Simulation summary

- ordered Na₀.₅Li₀.₅BiO₃ (space group R3, rhombohedral): PBEsol theoretical density 7.164 g/cm³, mean NN distance 2.113 Å, a-axis lattice constant 5.529 Å, cell parameter along the c axis 14.29 Å, mean distance d_avg of the 6 nearest atoms from the Bi site 2.128 Å
- rock salt InN (space group Fm3̄m, cubic), +1.6% [001] uniaxial strain: PBE theoretical density 8.146 g/cm³, mean NN distance 2.343 Å, shortest In–X distance (X in the first shell) 2.343 Å, longest In bond length in the first coordination shell 2.392 Å, strain averaged over the two transverse directions -0.470 % [expt.: unstrained InN (wurtzite, P63mc): density = 6810 kg/m³, or 6.81 g/cm³ (300 K)]
- Zn₂AsF (space group R3m, rhombohedral), 15 GPa: PBEsol theoretical density 7.422 g/cm³, mean NN distance 2.215 Å, shortest As–X distance (X in the first shell) 2.483 Å, longest As bond length in the first coordination shell 2.577 Å, relative change in volume ΔV/V0 -22.43 %
- NbCrN₂ (space group P6̄m2, hexagonal): r2SCAN theoretical density 7.458 g/cm³, mean NN distance 2.110 Å, a-axis lattice constant 2.863 Å, cell parameter along the c axis 5.424 Å, mean distance d_avg of the 6 nearest atoms from the Cr site 2.081 Å